clean Co(0001), ordered monolayer of the carboxylic acid C12H24O2 (R-COOH → RCOO* + ½ H2, R = undecyl), packing density 5.44 molecules/nm², 2 per supercell
functional: rev-vdW-DF2
remark: not checked against measurements; uncertain by about 0.2 μB
change in slab spin moment due to the molecular overlayer (ferromagnetic state): -0.1 μB per molecule